| crystal | space group | method | Vzz(Sb) [×10²¹ V/m²] | asymmetry parameter of the electric field gradient at Sb | size of the Sb NMR quadrupolar coupling CQ [MHz] | highest ν_NQR(Sb) [MHz] |
|---|---|---|---|---|---|---|
| Pd₂RhSb | P4/mmm | DFT (r2SCAN) | 7.12 | 0.00 | 93.5 | 28.1 |